Computed values

- the first intermediate in the aqueous cleavage of the Zn-O bond of Zn(OH)(H2O)2-OZn(OH)(H2O)2 (a cluster model of an oxide of In, Ga, Zn or Sn, such as IGZO or ITO) by oxalic acid, 3 further explicit waters, etchant at 1 mol/L, a path on which the metal first binds the new group; at this point: with the bond whole and a new group other than water on the metal: ωB97M-V/SMD//B3LYP-D4 Wiberg bond index (WBI) for the Zn-O bond to the departing group 0.19
- transition state in the aqueous cleavage of the Zn-O bond of Zn(OH)(H2O)2-OZn(OH)(H2O)2 (a cluster model of an oxide of In, Ga, Zn or Sn, such as IGZO or ITO) by water (helped by NH3), 3 further explicit waters, etchant at 1 mol/L, hydrolysis; at this point: Zn-O breaks: ωB97M-V/SMD//B3LYP-D4 Wiberg bond index (WBI) for the Zn-O bond to the departing group 0.05